Computed values

Fe2AgAl3 (space group P4/mmm)
functional: PBEsol+DMFT
calculated band gap: 0.00 eV

Zn3Sn2SiO9 (space group C2, monoclinic)
functional: HSE06
calculated band gap: 2.71 eV

CaPdAuAg(100) surface (space group I-4m2, tetragonal), 8.3 Å slab
functional: HSE06
calculated band gap: 0.00 eV

BaCoSe2O8 (space group C2/m, monoclinic)
functional: B3PW91
calculated band gap: 4.18 eV